compound & symmetry & theory & result \\
\hline
CsGdHgSe3 & Cmcm & LDA & spin magnetic moment of Gd 6.86 μB \\
GdCd4O(BO3)3 & Cm & optB86b-vdW & spin magnetic moment of Gd 6.78 μB \\
GdRu2 & P63/mmc & vdW-DF3-opt2 & spin magnetic moment of Gd 6.97 μB; spin magnetic moment of Ru 0.13 μB \\
Gd2O3 & Ia-3 & revPBE & spin magnetic moment of Gd 6.80 μB \\
GdNi & Cmcm & r²SCAN & spin magnetic moment of Gd 7.17 μB \\
C15 GdFe2 & Fd-3m & RPBE & spin magnetic moment of Gd 7.39 μB; spin magnetic moment of Fe 2.33 μB \\
GdAgGe & P-62m & optB86b-vdW & spin magnetic moment of Gd 6.95 μB \\
GdScS3 & Pnma & revPBE+D3 & spin magnetic moment of Gd 6.88 μB \\
huntite-type GdFe3(BO3)4 & - & rev-vdW-DF2 & spin magnetic moment of Gd 6.81 μB; spin magnetic moment of Fe 3.76 μB \\
MgCu2-type GdAl2 & - & HSE06 & spin magnetic moment of Gd 7.26 μB \\